Simulation summary

We ran HSE on GdTeCl (P4/nmm, no. 129) and found that its orientationally averaged effective hole mass (harmonic average) is 0.302 m_0 and its max. atomic spin moment ms is 7.027 μB.
When SrBaRbO6I (R3, no. 146) is calculated with GGA-PBEsol (remark: doubtful), the orientationally averaged effective hole mass (harmonic average) is 3.144 m_0.
When GaCd2CuTe4 (I-4, no. 82) is calculated with GGA-PBEsol, the orientationally averaged effective hole mass (harmonic average) is 0.093 m_0, the polycrystalline shear modulus in the Voigt-Reuss-Hill approximation is 19.11 GPa, the VRH Young's modulus is 50.61 GPa, the stiffness matrix element C11 is 64.85 GPa and the stiffness matrix element C12 is 40.19 GPa.
We ran OFR2 on ScKS2 (P-3m1, no. 164) and found that its orientationally averaged effective hole mass (harmonic average) is 0.512 m_0.
When FrBrCl (C2/m, no. 12) is calculated with MS2 (remark: doubtful), the orientationally averaged effective hole mass (harmonic average) is 1.491 m_0.
When RbClF2 (R-3m, no. 166) is calculated with r²SCAN (remark: doubtful), the orientationally averaged effective hole mass (harmonic average) is 3.909 m_0.
We ran GGA-PBEsol on Ca3In2O6 (I4/mmm) and found that its orientationally averaged effective hole mass (harmonic average) is 0.921 m_0.
We ran GGA-PBEsol on CsKMg2SbAs (Imm2) and found that its orientationally averaged effective hole mass (harmonic average) is 0.530 m_0, its polycrystalline shear modulus in the Voigt-Reuss-Hill approximation is 12.77 GPa, its VRH Young's modulus is 31.47 GPa, its highest Γ-point phonon frequency of the simulation cell is 290.8 cm^-1, its formation energy referenced to the P4mm phases of CsKMg2Sb2 and CsKMg2As2 is 8.707 meV atom⁻¹ and its VRH Poisson's ratio is 0.232.
When CsIF6 (R-3) is calculated with vdW-DF3-opt2 (remark: doubtful), the orientationally averaged effective hole mass (harmonic average) is 3.864 m_0.
We ran LDA on Sn3Zr5O16 (P1, no. 1) and found that its orientationally averaged effective hole mass (harmonic average) is 2.712 m_0.
When AgPbIrH6 (P3m1) is calculated with TASK, the orientationally averaged effective hole mass (harmonic average) is 0.781 m_0.
We ran r²SCAN on GaInSe3 (Cc, no. 9) and found that its orientationally averaged effective hole mass (harmonic average) is 0.391 m_0.
When Ti2ScLuO7 (C2, no. 5) is calculated with r²SCAN (remark: doubtful), the orientationally averaged effective hole mass (harmonic average) is 1.864 m_0.
When Zn2HgBeMg2S6 (C2, no. 5) is calculated with optPBE-vdW, the orientationally averaged effective hole mass (harmonic average) is 0.585 m_0.
When Al2SrSe4 (P4/nbm, no. 125) is calculated with mTASK, the orientationally averaged effective hole mass (harmonic average) is 0.791 m_0.
We ran r²SCAN on Ag2Pt3PdS6 (C2/m, no. 12) (remark: doubtful) and found that its orientationally averaged effective hole mass (harmonic average) is 0.754 m_0.
We ran GGA-PBEsol on K3SbTe4 (I-43m, no. 217) (remark: doubtful: the gap is so narrow that the bands may be inverted) and found that its orientationally averaged effective hole mass (harmonic average) is 0.817 m_0.
When Cd3MgTe3Se (R3m, no. 160) is calculated with r²SCAN, the orientationally averaged effective hole mass (harmonic average) is 0.287 m_0.
When SrB2HfO6 (R-3c, no. 167) is calculated with AM05 (remark: doubtful), the orientationally averaged effective hole mass (harmonic average) is 2.270 m_0.
When Cd2Zn2TeS3 (Cm) is calculated with HSE (remark: doubtful), the orientationally averaged effective hole mass (harmonic average) is 0.476 m_0.
When InMoO4 (Cmmm, no. 65) is calculated with HSE, the orientationally averaged effective hole mass (harmonic average) is 1.407 m_0, the polycrystalline shear modulus in the Voigt-Reuss-Hill approximation is 91.73 GPa, the VRH Young's modulus is 240.7 GPa, the VRH Poisson's ratio is 0.312, the longitudinal sound velocity vl (polycrystalline) is 7.252 km/s and the polycrystalline transverse sound velocity is 3.792 km/s.
When Al5In2As6P (R3m, no. 160) is calculated with GGA-PBEsol, the orientationally averaged effective hole mass (harmonic average) is 0.240 m_0.
When ZnPb4S4Te (Imm2, no. 44) is calculated with r²SCAN, the orientationally averaged effective hole mass (harmonic average) is 0.645 m_0.
We ran r²SCAN on Ga5P4As (Imm2, no. 44) and found that its orientationally averaged effective hole mass (harmonic average) is 0.248 m_0.
When Co2SbAsO2 (P21, no. 4) is calculated with r2SCAN+rVV10, the orientationally averaged effective hole mass (harmonic average) is 2.315 m_0.
We ran LDA+U on CuGd3O6 (P-1, no. 2) and found that its orientationally averaged effective hole mass (harmonic average) is 1.177 m_0 and its max. atomic spin moment ms is 6.906 μB.
We ran HSE on TlAgTe (Cmcm, no. 63) and found that its orientationally averaged effective hole mass (harmonic average) is 0.362 m_0.
We ran LAK on KNO2 (Amm2) and found that its orientationally averaged effective hole mass (harmonic average) is 2.637 m_0.
When SrBaF4 (P4/mmm, no. 123) is calculated with MS1 (remark: doubtful), the orientationally averaged effective hole mass (harmonic average) is 3.172 m_0.
When Cd4STe3 (Pmn21) is calculated with optPBE-vdW, the orientationally averaged effective hole mass (harmonic average) is 0.181 m_0.
We ran r²SCAN on GaZnScO4 (Imma, no. 74) and found that its orientationally averaged effective hole mass (harmonic average) is 1.335 m_0.
We ran rSCAN on Sn2CdZnP2As2 (C2, no. 5) and found that its orientationally averaged effective hole mass (harmonic average) is 0.113 m_0.